{"compound": "m-HfO₂(1̄11) with surface hydroxyls present as bridging OH (2.3 nm⁻²) and terminal OH (2.3 nm⁻²)", "system": "MoF6 adsorbed, 1.31 nm² cell, gas at 10 Pa", "method": "transition-state theory on ωB97M-V//r2SCAN+rVV10", "remark": "not checked against measurements; includes a rearrangement of the surface; the adsorbed molecule has a nearly broken bond; the reference surface relaxed to a lower form", "log10 θ_mol,eq (fractional, non-reactive) at 250 °C": 0.0}
{"compound": "TiN(111) fully covered by NH groups sitting where the next N atoms would be", "system": "tricarbonyl(trimethylenemethane)ruthenium adsorbed, 0.93 nm² cell, gas at 10 Pa", "method": "transition-state theory on rev-vdW-DF2//r2SCAN+rVV10", "remark": "not checked against measurements", "log10 θ_mol,eq (fractional, non-reactive) at 250 °C": -9.8}